DFT results

Compound; Space group; Case; Functional; Remark; Spin density integrated over the atom's Voronoi cell [electrons]
diamond cubic silicon; Fd-3m; defect pair of the C interstitial and substitutional Au, charge -2, spin 1/2, about Cs symmetry, nucleus: Si with 1 C at 1.86 Å, 3 Si at 2.30 to 2.49 Å and 1 Au at 2.42 Å, 1.86 Å from the atom with the most spin; PBEsol on HSE06 geometries; another electronic state than HSE06's; 0.018
3C-silicon carbide; F-43m; defect pair of a Si vacancy and a N substitutional on C, 3C polytype, charge 0, spin 3/2, about C3v symmetry, nucleus: Si with 4 C at 1.88 to 1.89 Å, 4.6 Å from the atom with the most spin, mean of 3 alike; DD-PBE0 on HSE06 geometries; "a state with opposed spins is lower; not HSE06's ground state"; 0.007